Calculated properties

According to HSE06, a Li_Zn center in monoclinic InGaZnO₄ (space group P2/m) (Ga and Zn ordered in rows, charge +1, spin 1, about C1 symmetry, nucleus: Li with 5 O at 1.90 to 2.30 Å, part of the defect, 1.97 Å from the atom with the most spin) has an a_iso(⁷Li) of -3.17 MHz, a dipolar HFCC A_dip of ⁷Li (A∥ = A_iso + 2A_dip) of 1.46 MHz, a ⁷Li quadrupolar coupling constant CQ of -0.14 MHz, a Voronoi atomic spin population ρ of -0.010 electrons, a s-projected spin magnetization within the atom's PAW sphere of -0.001 electrons and a p-projected spin magnetization within the atom's PAW sphere of -0.002 electrons.